crystal & symmetry & case & method & remark & surface energy [J/m²] \\
\hline
orthorhombic AsGa$_2$P (100) & Pmn2$_1$ & 7.9 Å film & MS2 & doubtful: it includes the strain energy of another functional's geometry & 0.67 \\
beta-NOTa (001) & - & 10.2 Å film & GGA-PBE & doubtful: it includes the strain energy of another functional's geometry & 1.55 \\
cubic CoFeMn$_2$ (110) & F$\bar{4}$3m & 4.0 Å film & MACE-MPA-0 (machine-learned potential) & - & 2.17 \\
orthorhombic Al$_3$AsP$_2$ (100) & Imm2 & 3.9 Å film & revPBE+D3(BJ) & doubtful: it includes the strain energy of another functional's geometry & 1.10 \\
pilsenite (Bi4Te3) & R-3m & (11-20) surface, 8.9 Å film & SevenNet-l3i5 (machine-learned potential) & - & 0.27 \\
rhombohedral AlAs$_2$B (11$\bar{2}$0) & R3m & 5.6 Å film & revPBE+D3(BJ) & doubtful: it includes the strain energy of another functional's geometry & 1.09 \\
SnGeSeTe & R3m & (11-20) surface, 4.2 Å film & PET-MAD-S 1.6 (machine-learned potential) & - & 0.21 \\
Mg2SnS3 & P-3m1 & (10-10) surface, 6.6 Å film & optB86b-vdW & doubtful: it includes the strain energy of another functional's geometry & 0.73 \\